A gold-for-platinum substitution in SrPtH<sub>4</sub> [Immm, no. 71] (1 of 6 replaced) was studied in PBEsol, where its substitution energy equals 1.58 eV.
A tellurium-for-antimony substitution (10-fold site) in RbKAuSb [Amm2, no. 38] (1 of 8 replaced) was studied in r2SCAN, where its substitution energy equals -0.06 eV.
A rhenium-for-platinum substitution in L1₂-ordered Pt<sub>3</sub>Ag (1 of 24 replaced) was studied in r2SCAN+D3(BJ)-ATM (remark: doubtful), where its substitution energy equals 0.73 eV.
Within r2SCAN, Ag substituting for Au in BaAuZn2Ge [I4mm] (1 in 5) is found to have a substitution energy of 0.88 eV.
Within r2SCAN, C substituting for N in GaAlNP [Pmc21] (1 in 8) is found to have a substitution energy of 2.68 eV.
Within HSE06, a mercury-for-copper substitution in Sr<sub>3</sub>Cu<sub>2</sub>Zn<sub>2</sub>As<sub>4</sub> [P-3m1, no. 164] (1 of 6 replaced) is found to have a substitution energy of 1.34 eV.
Within HSE06, a lead-for-germanium substitution in alpha-cristobalite GeO<sub>2</sub> (1 of 8 replaced) is found to have a substitution energy of 3.79 eV.
Within MACE-MPA-0 (machine-learned potential), a zirconium-for-scandium substitution (next to 5 Cl and 1 Co) in Sc<sub>7</sub>CoCl<sub>12</sub> [R-3, no. 148] (1 of 14 replaced) is found to have a substitution energy of 0.99 eV.
Within PBEsol, a gallium-for-tin substitution (site 3 of 4) in MgLa<sub>2</sub>Sn<sub>9</sub> [P4/mmm, no. 123] (1 of 18 replaced) is found to have a substitution energy of 0.26 eV.
Within HSE06, a vanadium-for-molybdenum substitution in NbMo<sub>2</sub>Si<sub>6</sub> [C222, no. 21] (1 of 8 replaced) (remark: doubtful: it includes the strain energy of another functional's geometry) is found to have a substitution energy of -0.06 eV.
A zirconium-for-titanium substitution in Ti<sub>2</sub>TaSn [P4<sub>2</sub>/mmc, no. 131] (1 of 16 replaced) was studied in r2SCAN, where its substitution energy equals 0.05 eV.
Within r2SCAN+rVV10, an indium-for-tin substitution (next to 6 S) in ZrSnS<sub>2</sub>Te<sub>2</sub> [P3m1, no. 156] (1 of 8 replaced) is found to have a substitution energy of -0.62 eV.
Within MACE-MPA-0 (machine-learned potential), an indium-for-aluminum substitution in Ti<sub>3</sub>ZnAl [C2/c, no. 15] (1 of 6 replaced) is found to have a substitution energy of 0.54 eV.
Within r2SCAN+SOC, a tin-for-antimony substitution (site 2 of 3) in Ba<sub>2</sub>YPd<sub>3</sub>Sb<sub>4</sub> [C222, no. 21] (1 of 12 replaced) (remark: doubtful: it includes the strain energy of another functional's geometry) is found to have a substitution energy of 0.16 eV.
Within r2SCAN+D3(BJ)-ATM, a tantalum-for-tungsten substitution (site 2 of 2) in W<sub>2</sub>TiMoSe<sub>8</sub> [Cm, no. 8] (1 of 4 replaced) (remark: doubtful: it includes the strain energy of another functional's geometry) is found to have a substitution energy of -0.87 eV.
Within SevenNet-0 (machine-learned potential), F substituting for N (site 2 of 6) in HfZrTi4N6 [P3m1] (1 in 24) is found to have a substitution energy of 0.26 eV.
A zinc-for-copper substitution in Cs<sub>5</sub>CuO<sub>2</sub>Te [P4/mmm, no. 123] (1 of 4 replaced) was studied in MACE-MPA-0 (machine-learned potential), where its substitution energy equals -0.09 eV.
Within LDA, a tellurium-for-sulfur substitution (site 1 of 2) in Sc<sub>8</sub>As<sub>3</sub>SeS<sub>4</sub> [R-3m, no. 166] (1 of 8 replaced) (remark: doubtful: it includes the strain energy of another functional's geometry) is found to have a substitution energy of 2.87 eV.
P substituting for As in Ta4InC2As [P-6m2] (1 in 4) was studied in r2SCAN, where its substitution energy equals -0.71 eV.
Within HSE06, a barium-for-scandium substitution in ScAlO<sub>3</sub> perovskite [Pnma, no. 62] (1 of 8 replaced) (remark: doubtful: two programs disagree under PBEsol) is found to have a substitution energy of 7.52 eV.
Within PBEsol, an iron-for-palladium substitution (site 1 of 4) in MnPd<sub>9</sub>Ag<sub>2</sub> [P4/mmm, no. 123] (1 of 18 replaced) is found to have a substitution energy of 0.34 eV.
Within HSE06, a cobalt-for-magnesium substitution in MgAl<sub>2</sub>O<sub>4</sub> spinel (1 of 8 replaced) (remark: doubtful: it includes the strain energy of another functional's geometry) is found to have a substitution energy of 2.42 eV.
Within HSE06, an antimony-for-selenium substitution (site 1 of 4) in Zn<sub>3</sub>Ga<sub>2</sub>Se<sub>6</sub> [R3, no. 146] (1 of 18 replaced) (remark: doubtful: it includes the strain energy of another functional's geometry) is found to have a substitution energy of 2.70 eV.
Within r2SCAN+rVV10, a chromium-for-molybdenum substitution (next to 6 Se) in a sheet of NbMo<sub>2</sub>Se<sub>4</sub>Te<sub>2</sub> (1 of 6 replaced) (remark: doubtful: the cells may differ in a second way, such as a distortion that only some of them made, so their differences needn't come from the stated change) is found to have a substitution energy of 0.92 eV.
Al substituting for Zn (site 3 of 3) in CdZn6O7 [Imm2] (1 in 12) was studied in r2SCAN, where its substitution energy equals -3.25 eV.
A titanium-for-zirconium substitution (8-fold site) in Zr<sub>5</sub>Pb<sub>3</sub>Te [P6<sub>3</sub>/mcm, no. 193] (1 of 20 replaced) was studied in SOGGA11 (remark: doubtful: it includes the strain energy of another functional's geometry), where its substitution energy equals 0.63 eV.
A nitrogen-for-selenium substitution (4-fold site) in CsYZnSe<sub>3</sub> [Cmcm, no. 63] (1 of 18 replaced) was studied in PBEsol, where its substitution energy equals 2.92 eV.
Within r2SCAN+D3(BJ)-ATM, a potassium-for-zirconium substitution in orthorhombic CaZrO<sub>3</sub> (1 of 8 replaced) (remark: doubtful: it includes the strain energy of another functional's geometry) is found to have a substitution energy of 13.73 eV.
A titanium-for-phosphorus substitution in AgCu<sub>2</sub>PS<sub>4</sub> [Pmn2<sub>1</sub>, no. 31] (1 of 4 replaced) was studied in LDA (remark: doubtful: it includes the strain energy of another functional's geometry), where its substitution energy equals -2.21 eV.
Within r2SCAN, P substituting for Te in Cd2HgSeTe2 [C2] (1 in 8) is found to have a substitution energy of 1.47 eV.
A chromium-for-tungsten substitution in WAl<sub>5</sub> [P6<sub>3</sub>22, no. 182] (1 of 6 replaced) was studied in LAK (remark: doubtful: it includes the strain energy of another functional's geometry), where its substitution energy equals 0.91 eV.
Within vdW-DF3-opt1, Cd substituting for Al in In2Al [C2/c] (1 in 8) (remark: doubtful: it includes the strain energy of another functional's geometry) is found to have a substitution energy of -0.02 eV.